Task: estimate the DFT (PBE) result for ScAlIn2O6 [R3] (-4.5% uniaxial strain along [0001], other dimensions held).
Answer: energy difference ΔE with respect to the unstrained lattice 17.78 meV/atom and σ (uniaxial, tension positive) -11.07 GPa

Task: estimate the PBE+D3(BJ) result for MgPb [P4/mmm] (+3.6% biaxial strain in the (001) plane) (remark: doubtful).
Answer: energy difference ΔE with respect to the unstrained lattice 3.539 meV/atom

Task: estimate the PET-OMat-S (machine-learned potential) result for Na2CaNI [P4/mmm] (-3% uniaxial strain along [100]).
Answer: energy difference ΔE with respect to the unstrained lattice 3.230 meV/atom and σ (uniaxial, tension positive) -1.506 GPa

Task: estimate the MACE-MPA-0 (machine-learned potential) result for Nb3Mo3Co7 [R3m] (-2% uniaxial strain along [0001]).
Answer: energy difference ΔE with respect to the unstrained lattice 4.565 meV/atom and σ (uniaxial, tension positive) -5.597 GPa

Q: What does PET-OMat-S+D3(BJ) (machine-learned potential) give for Hf3ZrO8 [Amm2] (-0.75% biaxial strain in the (001) plane)?
A: The energy difference ΔE with respect to the unstrained lattice is 2.277 meV/atom and the mean biaxial stress (tension positive) is -4.436 GPa.

Q: What does DFT (PBEsol) give for InAlO3 [R3c] (+4.5% biaxial strain in the (11-20) plane, other dimensions held)?
A: The energy difference ΔE with respect to the unstrained lattice is 46.84 meV/atom and the mean biaxial stress (tension positive) is 14.96 GPa.

Q: What does rev-vdW-DF2 give for BiSb3Se3Te3 [R3m] (-0.75% biaxial strain in the (001) plane)?
A: The energy difference ΔE with respect to the unstrained lattice is 0.924 meV/atom and the mean biaxial stress (tension positive) is -0.585 GPa.

Q: What does PBE+U give for Li2ZnOSe [P4/mmm] (-1.2% uniaxial strain along [100])?
A: The energy difference ΔE with respect to the unstrained lattice is 0.610 meV/atom and the σ (uniaxial, tension positive) is -1.273 GPa.

Task: estimate the MACE-MPA-0 (machine-learned potential) result for gamma-molybdenum monocarbide (-1% uniaxial strain along [0001]).
Answer: energy difference ΔE with respect to the unstrained lattice 1.866 meV/atom and σ (uniaxial, tension positive) -5.749 GPa

Q: What does PET-MAD-S 1.6 (machine-learned potential) give for Ni4Si3Ge [Pm] (+3% uniaxial strain along [100], other dimensions held)?
A: The energy difference ΔE with respect to the unstrained lattice is 7.835 meV/atom and the σ (uniaxial, tension positive) is 6.630 GPa.

Q: What does DFT (PBEsol) give for CuGaPCl [I2_12_12_1] (-1% biaxial strain in the (100) plane)?
A: The energy difference ΔE with respect to the unstrained lattice is 1.516 meV/atom and the mean biaxial stress (tension positive) is -0.683 GPa.

Task: estimate the PET-OMAD-S (machine-learned potential) result for WCrSi4 [Cmmm] (+1.6% biaxial strain in the (001) plane, other dimensions held).
Answer: energy difference ΔE with respect to the unstrained lattice 10.75 meV/atom and mean biaxial stress (tension positive) 8.149 GPa

Task: estimate the r2SCAN meta-GGA result for Ba2PbSnO6 [P4/mmm] (-1% biaxial strain in the (001) plane).
Answer: energy difference ΔE with respect to the unstrained lattice 3.141 meV/atom and mean biaxial stress (tension positive) -3.091 GPa

Task: estimate the PET-MAD-S 1.6 (machine-learned potential) result for CoCuSi4 [R-3m] (+4.5% biaxial strain in the (0001) plane).
Answer: energy difference ΔE with respect to the unstrained lattice 38.74 meV/atom and mean biaxial stress (tension positive) 10.61 GPa

Q: What does optB88-vdW give for ZrTiS4 [P-3m1] (+3.6% shear strain between [0001] and [1-100])?
A: The energy difference ΔE with respect to the unstrained lattice is 1.091 meV/atom and the shearing stress is 0.434 GPa.

Q: What does EAM (force field) give for FeCoPdCu [Pmmm] (-3% biaxial strain in the (001) plane)?
A: The energy difference ΔE with respect to the unstrained lattice is 9.640 meV/atom and the mean biaxial stress (tension positive) is -4.516 GPa.

Q: What does DFT (PBEsol) give for Ta2CS [Amm2] (+0.8% biaxial strain in the (001) plane)?
A: The energy difference ΔE with respect to the unstrained lattice is 1.106 meV/atom and the mean biaxial stress (tension positive) is 1.605 GPa.

Task: estimate the PET-OMat-S (machine-learned potential) result for Li7Ag2N3 [R-3m] (+5.4% shear strain between [1-100] and [0001]).
Answer: energy difference ΔE with respect to the unstrained lattice 2.402 meV/atom and shearing stress 1.220 GPa

Task: estimate the rigid-ion Morse (force field) result for GeSi3O8 [P2/m] (-2.4% uniaxial strain along [100]).
Answer: energy difference ΔE with respect to the unstrained lattice 5.752 meV/atom and σ (uniaxial, tension positive) -9.107 GPa

Task: estimate the rev-vdW-DF2 result for Sn2SSe [Amm2] (-3% biaxial strain in the (001) plane).
Answer: energy difference ΔE with respect to the unstrained lattice 19.10 meV/atom and mean biaxial stress (tension positive) -3.999 GPa

Task: estimate the PET-OMat-S (machine-learned potential) result for ZnAl6SiN8 [Pm] (+1.5% biaxial strain in the (010) plane, other dimensions held).
Answer: energy difference ΔE with respect to the unstrained lattice 6.697 meV/atom and mean biaxial stress (tension positive) 6.486 GPa

Task: estimate the PET-OMat-S+D3(BJ) (machine-learned potential) result for Hf2IrAgSn2 [R3m] (-1.6% uniaxial strain along [1-100]).
Answer: energy difference ΔE with respect to the unstrained lattice 2.532 meV/atom and σ (uniaxial, tension positive) -2.372 GPa

Q: What does PET-MAD-S 1.6 (machine-learned potential) give for NbP (niobium phosphide) [I4_1md] (+1.5% biaxial strain in the (100) plane, other dimensions held)?
A: The energy difference ΔE with respect to the unstrained lattice is 8.267 meV/atom and the mean biaxial stress (tension positive) is 5.407 GPa.

Task: estimate the DFT (PBEsol) result for Al4PAs2Sb [R3m] (+1% uniaxial strain along [0001], other dimensions held).
Answer: energy difference ΔE with respect to the unstrained lattice 0.959 meV/atom and σ (uniaxial, tension positive) 1.344 GPa